Simulation summary

Crystal, Space group, Case, Functional, Remark, Result
Sc2Pd5Au5, C2/m, "neutral Au vacancy (next to 2 Au, 8 Pd and 2 Sc), 36-atom cell", DFT (PBEsol), -, density of states within about 0.4 eV of the Fermi level 0.340 states/eV per atom
hexagonal YAgAl, #189, "(10-10) surface, film 12.4 angstroms in thickness", vdW-DF3-opt2, -, density of states within about 0.2 eV of the Fermi level 0.739 states/eV per atom
tetragonal Sr3Ni4Sb4, #121, -, DFT (PBEsol), -, density of states within about 0.4 eV of the Fermi level 0.667 states/eV per atom
monoclinic Y3Cu4Si4, #12, "substitutional cobalt on the copper site (Co_Cu), 1 out of 12", DFT (PBEsol), -, lattice constant a 7.660 Å; lattice constant b 13.49 Å; lattice constant c 4.081 Å; mean distance from the doped site to its 5 nearest neighbours 2.421 Å; change in volume per atom -0.487 %
rhombohedral LaScBi2O6, #146, "substitutional silicon on the bismuth site (Si_Bi) (site 2 of 2), 1 out of 6", r2SCAN+D3(BJ)-ATM, doubtful, net spin moment of the cell 0.125 μB; largest spin moment on one atom 0.004 μB
orthorhombic CaMg5Pt6, #65, -, PET-MAD-S 1.6 (machine-learned potential), -, shear modulus (Hill average) 45.44 GPa; Young's modulus (Hill average) 119.3 GPa; Poisson's ratio (Hill average) 0.312; longitudinal speed of sound in a polycrystal 3.850 km/s; transverse speed of sound in a polycrystal 2.011 km/s; elastic Debye temperature 263.6 K
tetragonal LaCu2SnSb, #129, "(110) surface, film 8.8 angstroms in thickness", DFT (PBEsol), -, density of states within about 0.2 eV of the Fermi level 0.442 states/eV per atom
Au3Ag, P63/mmc, -, EAM (force field), -, volume 16.9 Å³/atom
IrCoAl2, -, "(110) film, thickness ≈ 10 Å, Si substituted for the outermost Al", DFT (PBEsol), -, density of states within about 0.2 eV of the Fermi level 0.442 states/eV per atom
hexagonal BaNi3Zn2, #191, "neutral nickel antisite on the zinc site (Ni_Zn), 36-atom cell, chemical potentials of the pure elements", DFT (r2SCAN), -, defect formation energy 0.73 eV
monoclinic MgAu6Zn5, #12, "neutral interstitial nitrogen (N_i), supercell size: 24 atoms", hybrid DFT (HSE06), -, density of states within about 0.4 eV of the Fermi level 0.208 states/eV per atom
orthorhombic Sc2HfNiCu2Al3, #38, -, mBEEF, -, density of states within about 0.2 eV of the Fermi level 0.486 states/eV per atom
NbMo3S8, -, sheet, rMS-RPBEl, -, density of states within about 0.4 eV of the Fermi level 0.308 states/eV per atom
hexagonal potassium fluorohafnate, #189, -, DFT (PBEsol), -, shear modulus (Hill average) 25.94 GPa; Young's modulus (Hill average) 67.53 GPa; elastic constant C11 93.78 GPa; elastic constant C12 43.45 GPa; elastic constant C13 24.60 GPa; elastic constant C33 140.1 GPa
orthorhombic ScAgTe2O8, #65, -, DFT (PBEsol), -, lowest optical phonon at the zone centre (negative if imaginary) 80.83 cm⁻¹
cubic Rb2MgMnF6, #225, "substitutional gold on the magnesium site (Au_Mg), 1 out of 4", HSEsol, -, theoretical widest gap near the Fermi level 2.749 eV; theoretical gap between filled and empty levels 0.000 eV; net spin moment of the cell 19 μB; largest spin moment on one atom 4.473 μB